{"formula": "gas-phase reaction TeH(OSiMe3) → TeH + OSiMe3", "xc": "a collision-limit estimate on r2SCAN-D4//PBE0-D3(BJ)", "remark": "not checked against measurements; spin-orbit coupling is treated only roughly", "log10 of an upper bound on the high-pressure rate constant in s⁻¹ at 200 °C": -9.1, "log10 of an upper bound on the high-pressure rate constant in s⁻¹ at 300 °C": -4.4, "log10 of an upper bound on the high-pressure rate constant in s⁻¹ at 400 °C": -1.2}
{"formula": "gas-phase reaction Hf(OEt)4 → Hf(OEt)3 + OEt", "xc": "a collision-limit estimate on PBE0-D3(BJ)", "remark": "not checked against measurements", "log10 of an upper bound on the high-pressure rate constant in s⁻¹ at 200 °C": -31.4, "log10 of an upper bound on the high-pressure rate constant in s⁻¹ at 300 °C": -22.4, "log10 of an upper bound on the high-pressure rate constant in s⁻¹ at 400 °C": -16.0}
{"formula": "gas-phase reaction GaMe2(NEtMe) → GaMe(NEtMe) + Me", "xc": "a collision-limit estimate on ωB97M-V//PBE0-D3(BJ)", "remark": "not checked against measurements", "log10 of an upper bound on the high-pressure rate constant in s⁻¹ at 200 °C": -17.8, "log10 of an upper bound on the high-pressure rate constant in s⁻¹ at 300 °C": -11.5, "log10 of an upper bound on the high-pressure rate constant in s⁻¹ at 400 °C": -7.1}
{"formula": "gas-phase reaction [GaMe]2 → 2 GaMe", "xc": "a collision-limit estimate on ωB97M(2)//PBE0-D3(BJ)", "remark": "not checked against measurements; at the collision or kT/h limit", "log10 of an upper bound on the high-pressure rate constant in s⁻¹ at 200 °C": 13.0, "log10 of an upper bound on the high-pressure rate constant in s⁻¹ at 300 °C": 13.1, "log10 of an upper bound on the high-pressure rate constant in s⁻¹ at 400 °C": 13.1}